Simulation summary

Formula  Space group  System  experimental value  Theory  Remark  Result
cubic PtCuGa  F-43m, #216  -  -  PBEsol  -  E<sub>form</sub> -0.10 eV atom⁻¹
tetragonal ZrTi<sub>4</sub>N<sub>5</sub>  I4/m, #87  -2.4% uniaxial strain along [100]  -  PET-MAD-S 1.6 (machine-learned potential)  -  mean atomic volume 10.0 A^3/atom
trigonal Nb<sub>2</sub>Mo<sub>2</sub>CN<sub>3</sub>  P3m1, #156  -  -  SCAN  doubtful: it includes the strain energy of another functional's geometry  E<sub>form</sub> -0.72 eV atom⁻¹
rhombohedral NiBi<sub>2</sub>SnO<sub>6</sub>  R3, #146  -  -  PBEsol  -  effective mass of electrons 1.12 m_e
cubic Cs<sub>3</sub>LuBr<sub>6</sub>  Fm-3m, #225  at 1.5 GPa  -  MACE-MPA-0 (machine-learned potential)  -  mean atomic volume 42.6 A^3/atom
trigonal YScInN<sub>3</sub>  P3m1, #156  -  -  r2SCAN  -  E<sub>form</sub> -1.36 eV atom⁻¹
cubic PtAg<sub>3</sub>  Pm-3m, #221  +2.25% biaxial strain in the (001) plane  -  PBEsol  -  mean atomic volume 16.2 A^3/atom
purple plague (gold dialuminide)  Fm-3m, #225  -  Debye temperature 297 K (CaF2 type, calorimetric, from 1.4-4.2 K heat capacity, low-temperature calorimetry)  PBEsol  -  elastic tensor component C<sub>44</sub> 52.72 GPa; polycrystalline Poisson's ratio ν (Hill average) 0.339; polycrystalline longitudinal elastic wave velocity v<sub>l</sub> 4.706 km s⁻¹; transverse elastic wave velocity in the polycrystal 2.321 km s⁻¹; Debye temperature from elastic constants 295.8 K